Simulation summary

## 1,2,4-triazole adsorbed on amorphous SiO2 with 4.1 OH per nm², coverage 0.69 per nm², intact
r²SCAN+rVV10 results
remark: distant slab atoms move, so it may depend on the cell's size; one small patch, and a learned potential made the glass; the surface is metastable, as it has a lower form
O-H(surf)···N hydrogen bond length (shortest, H···N): 1.81 angstrom
maximum adsorption-induced N–H bond length change: 0.016 angstrom
maximum adsorption-induced C–N bond length change: -0.012 angstrom
maximum adsorption-induced C–H bond length change: -0.002 angstrom